DFT results

r2SCAN+D3(BJ) predicts that trigonal ordered Sn0.5Ge0.5Se2 [No. 164] has a lattice constant a of 3.712 Å and a lattice constant c of 12.34 Å.
PBEsol gives the S_Se defect in a sheet of Zr2HfSe6 (1 out of 24) a lattice constant a of 6.451 Å, a height between the outermost atoms of 3.178 Å, a mean distance from the doped site to its 3 nearest neighbours of 2.535 Å and a change in area per atom of -0.262 %.
PBE+D3(BJ) gives monoclinic In2BiSbTe6 [No. 8] a lattice constant a of 7.463 Å, a lattice constant b of 4.306 Å and a lattice constant c of 19.68 Å.
PBE gives tetragonal ordered InP0.5As0.5 [No. 122] a lattice constant a of 6.075 Å, a lattice constant c of 12.13 Å, a density of 4.976 g/cm³, a mean distance to the nearest neighbour of 2.610 Å and a shortest distance between two atoms of 2.590 Å.
PBE predicts that AgLiTaNbO6 [R3] has a lattice constant a of 5.431 Å, a lattice constant c of 14.06 Å, a density of 6.724 g/cm³, a mean distance to the nearest neighbour of 1.980 Å and a mean distance from Ag to its 3 nearest neighbours of 2.349 Å.
PBEsol gives an ultrathin sheet of ZrSe2 a lattice constant a of 3.740 Å, a mean distance to the nearest neighbour of 2.674 Å, a height between the outermost atoms of 3.155 Å and a mean distance from Se to its 3 nearest neighbours of 2.674 Å.
PBEsol gives the Cu_Pt defect in orthorhombic Ni5PtFeMn [No. 71] (1 out of 4) a lattice constant a of 5.050 Å, a lattice constant b of 5.052 Å, a lattice constant c of 7.083 Å, a mean distance from the doped site to its 12 nearest neighbours of 2.484 Å and a change in volume per atom of -1.270 %.
PBE gives BaSrZr2O6 [Cmmm] a lattice constant a of 8.322 Å, a lattice constant b of 8.376 Å, a lattice constant c of 4.219 Å, a density of 5.685 g/cm³, a mean distance to the nearest neighbour of 2.238 Å and a mean distance from Zr to its 6 nearest neighbours of 2.110 Å.
PBE+D3(BJ) predicts that Ti substituting for Bi in BiSbSe2Te [R3m] (1 in 7) has a lattice constant a of 4.155 Å, a lattice constant c of 28.59 Å, a mean distance from the doped site to its 6 nearest neighbours of 2.744 Å and a change in volume per atom of -1.422 %.
PBE predicts that the Al_Si defect (next to 4 Hf, 2 Si and 3 Ti) in monoclinic ordered Hf0.5Ti0.5Si [No. 11] (6.25% Al doping) has a lattice constant a of 5.163 Å, a lattice constant b of 3.718 Å, a lattice constant c of 6.767 Å, a mean distance from the doped site to its 9 nearest neighbours of 2.682 Å and a change in volume per atom of 0.775 %.
PBE+D3(BJ) predicts that Bi2Te2Se [R-3m] has a lattice constant a of 4.298 Å, a lattice constant c of 29.74 Å, a density of 7.874 g/cm³, a mean distance to the nearest neighbour of 3.058 Å and a mean spacing of the layers of 9.915 Å. Measurements on Bi2Te2Se (R-3m) find a = 4.28, c = 29.86 Å and a density of 7.5 g/cm³ (kawazulite).
PBEsol gives trigonal Si2CGe [No. 156] a lattice constant a of 3.413 Å, a lattice constant c of 5.937 Å, a density of 3.904 g/cm³, a mean distance to the nearest neighbour of 2.031 Å and a shortest distance between two atoms of 1.907 Å.